Computed values

Cr1 F7 Mo1 [P-1] was studied in r2SCAN+U+rVV10 (remark: the magnetic order is undecided), where its net moment equals 0.00 μB per atom.

Within a test of r2SCAN+U's magnetic order (no splitting calculated), Co1 O4 Te1 [I41md] (remark: not an altermagnet) is found to have a mean altermagnetic splitting in HSE06 of 0.000 eV.

Ta3BC2 [Cmcm] was studied in DFT-r2SCAN, where its volume equals 11.2 Å³ per atom.

Within r2SCAN+rVV10, Cs1 Cu4 F12 Rb1(110) [Pmn21] is found to have a surface energy of 0.63 J/m².

Within DFT-r2SCAN, Mg1 O5 Ru2 [P21/c] is found to have a largest atomic moment of 0.80 μB, a magnetisation of 0.00 T, a size of the spin polarisation at Fermi level of 0.00 % and a lead of parallel spins over the best other order of -16 meV per magnetic atom.

TiCu3Au2 [C2/m] was studied in DFT-r2SCAN, where its density equals 12.30 g/cm³, its cohesive energy equals 4.08 eV/atom and its states at Fermi level equals 0.378 per eV per atom.

Mo5 Si2 [P-1] was studied in DFT-r2SCAN, where its volume equals 14.5 Å³ per atom.

S5 Sb2 Si1 [P2/c] was studied in r2SCAN+rVV10, where its volume equals 26.9 Å³ per atom.